Computed values

PBEsol predicts that AgCdSbO4 [I-4] has an energy of formation of -0.8 eV per atom.
PBEsol gives CaInICl2 [Cmc21] a bulk modulus of 15 GPa.
r2SCAN gives GaAl2BSb4 [R3m] a density of 4.867 g/cm³, a mean distance to the nearest neighbour of 2.523 Å, a lattice constant a of 4.201 Å, a lattice constant c of 41.62 Å and a mean distance from the Sb site to its first shell of neighbours of 2.577 Å.
PET-OMat-S (machine-learned potential) gives YTi2InC [P4/mmm] a volume of 18 Å³ per atom.
HSE06 predicts that AgHg2GaS4 [I-42m] (-1% biaxial strain parallel to (001)) has a computed band gap of 1.2 eV.
M08-HX gives Cd4Hg2STe5 [P3m1] a computed smallest direct gap of 2.474 eV.
rVV10 predicts that InBr2I [C2/m] has an elastic Debye temperature of 108.0 K.
vdW-DF3-opt2 predicts that Tl3SO4F [P-43m] (remark: without LO-TO splitting) has a top optical phonon of 992 cm⁻¹.
HSE06 predicts that CaRhSn5 [P4/mmm] has a bulk modulus of 67 GPa.
PBEsol+SOC predicts that Mn3Mo [Immm] (-0.8% biaxial strain parallel to (001)) has a computed band gap of 0.0 eV.
r2SCAN+D3(BJ)-ATM gives TiSi3C4 [Pmm2] (-0.5% biaxial strain parallel to (001)) an energy relative to the unstrained cell of 0.620 meV/atom and a mean in-plane stress, positive in tension of -1.821 GPa.
LDA predicts that Bi2In2STe5 [R3m] (remark: doubtful: it includes the strain energy of another functional's geometry) has an energy of formation of -0.3 eV per atom.
When RuO2 (tetragonal, P42/mnm) is measured, the formation enthalpy is -305 kJ/mol (298 K). MACE-MPA-0 (machine-learned potential) gives RuO2 [Pa-3] an energy of formation of -1.1 eV per atom.
HSE12s predicts that TiTaAlC [P-3m1] (remark: doubtful: it includes the strain energy of another functional's geometry) has an energy relative to the P63mc structure of 25.63 meV/atom.
HSE06 predicts that Ba2CuAgGe6 [Amm2] has a volume of 22 Å³ per atom.
PBEsol predicts that Ca2SnTe3 [Immm] has an energy of formation of -1.2 eV per atom.
r2SCAN gives Cu3Ni3Sn2 [Fmmm] (+1.5% biaxial strain parallel to (100)) a longest distance from Cu to its first shell of neighbours of 2.728 Å and a strain normal to the (100) plane of -2.175 %.
HISS predicts that CsKH2S2 [Pm] (+2% biaxial strain parallel to (100)) has a computed band gap of 4.5 eV.
vdW-DF3-opt2 predicts that ZrNiSb [P63mc] has a density of states within about 0.2 eV of the Fermi level of 0.483 states/eV per atom.
PET-OMAD-S (machine-learned potential) predicts that Cd3Hg2SSe4 [R3m] (remark: without LO-TO splitting) has a top optical phonon of 269 cm⁻¹.
PBEsol predicts that CsTlHfF6 [P312] has a mean electron mass of 1.30 electron masses.
r2SCAN0 predicts that Cd4ZnSeTe4 [I-4m2] (-2.25% biaxial strain in the (001) plane) has a computed band gap of 2.3 eV.
PBEsol+D3(BJ) predicts that Cd3SbCl3 [Pm] has a hole mass (harmonic mean over directions) of 0.195 m_e.
MACE-MPA-0 (machine-learned potential) predicts that Ru5PtAl6 [C2/m] has a volume of 14 Å³ per atom.
WC predicts that ZnMoN2 [P63mc] has a density of states within about 0.2 eV of the Fermi level of 0.035 states/eV per atom.
PBEsol gives InAlPSb [P2221] a bulk modulus of 60 GPa.
r2SCAN+SOC gives CsKAgAs [Ama2] a volume of 34 Å³ per atom.
LDA predicts that FeCoNi2 [P4/mmm] has a density of states within about 0.2 eV of the Fermi level of 0.842 states/eV per atom, a mean Fermi velocity of 3.040 10⁵ m/s, a spin polarisation near the Fermi level of -38.27 % and a largest spin moment on one atom of 2.510 μB.
rSCAN gives Sr4O2SBr2 [C2/m] (remark: doubtful: it includes the strain energy of another functional's geometry) an energy of formation of -2.7 eV per atom.
GAM gives MoIr5 [Cmmm] a bulk modulus of 312 GPa.
HISS predicts that W8Hg [I4/mmm] ([001] axis strained uniaxially by +3.6%) has a density of states within about 0.2 eV of the Fermi level of 0.529 states/eV per atom, an energy relative to the unstrained cell of 23.55 meV/atom and a uniaxial stress, positive in tension of 12.64 GPa.
MS0 gives magnesium metagermanate [R32] a mean electron mass of 0.32 electron masses.